First-principles data

crystal	case	theory	remark	ΔEsw (switching barrier) [meV per formula unit]	total energy change on polarization reversal with the dopant configuration frozen [meV per formula unit]
wurtzite AlN with Gd on 33.3% of the cation sites	(0001) film at -2% biaxial strain, one quasi-random Al32Gd16N48 cell, uniform polarization reversal through the layered hexagonal structure	DFT (r2SCAN)	not checked against measurements	460.6	5.2